| Formula | Symmetry | Method | Formation energy per atom [eV atom⁻¹] |
|---|---|---|---|
| MgZrAu | P-62m | r2SCAN meta-GGA | -0.48 |
| SrCaAg2 | Amm2, orthorhombic | r2SCAN meta-GGA | -0.29 |
| SrPd2In | R-3m, rhombohedral | r2SCAN meta-GGA | -0.69 |
| InGaSnF6 | P3m1, trigonal | r²SCAN+rVV10 | -2.49 |
| Ti6CoGa2 | P-62m, hexagonal | r2SCAN meta-GGA | -0.38 |
| BaHf15O31 | P1, triclinic | r2SCAN meta-GGA | -3.69 |
| Ca4CuZn | P4/mmm | r2SCAN meta-GGA | -0.09 |
| PrAcS3 | Pnma, orthorhombic | r²SCAN+rVV10 | -2.49 |
| Cs3TlZn2Br8 | P-3m1, trigonal | r²SCAN+rVV10 | -1.47 |
| Rb4GeSiS6 | Cm, monoclinic | r²SCAN+rVV10 | -1.22 |
| CsK3As2O5 | Cm, monoclinic | r2SCAN meta-GGA | -1.70 |
| NaBiS2 | R-3m, rhombohedral | r2SCAN meta-GGA | -0.88 |
| Ba3SrAs3 | P2_13, cubic | r²SCAN+rVV10 | -1.31 |
| La3Rh2Sn4 | C2/m | r2SCAN meta-GGA | -0.86 |
| SiCl2 | C2/c, monoclinic | r²SCAN+rVV10 | -1.16 |
| CoZnGa4 | Ibam, orthorhombic | r2SCAN meta-GGA | -0.05 |
| Na3Nd2ErTe6 | C2/m, monoclinic | r²SCAN+rVV10 | -1.57 |
| ErPdSn | Pnma | r2SCAN meta-GGA | -0.97 |
| Hf3TaB4 | Pm, monoclinic | r2SCAN meta-GGA | -0.81 |
| Ba2Mn2PO3F7 | P2_1/c, monoclinic | r²SCAN+U | -3.31 |
| Sc3GaS | Pnma, orthorhombic | r2SCAN meta-GGA | -1.16 |
| LiAgHfTe3 | P2_1/m, monoclinic | r²SCAN+rVV10 | -0.77 |
| Rh2AgSn | Fm-3m | r2SCAN meta-GGA | -0.25 |
| PdPt14As | Amm2, orthorhombic | r2SCAN meta-GGA | -0.02 |